Within HSE06 on r²SCAN geometries, a Ga atom (neighbours O at 1.82, 1.82 and 1.85 Å; nearest metal Ga at 2.90 Å; 2.4 Å from the defect) at an O vacancy holding one H (charge 0; as H on metal; the missing O was bonded to 1 In, 1 Ga and 1 Zn; nearest metals Zn at 1.7 Å, In at 2.0 Å, Ga at 2.4 Å, Ga at 3.4 Å and Ga at 3.6 Å) in amorphous InGaZnO4 (cooled at 3 K/ps) (remark: a learned potential made the glass; this form is never the stable one in HSE06) is found to have a net s spin on the atom (in its PAW sphere) of 0.040 electrons, a net p spin on the atom (in its PAW sphere) of 0.065 electrons and a net d spin on the atom (in its PAW sphere) of 0.019 electrons.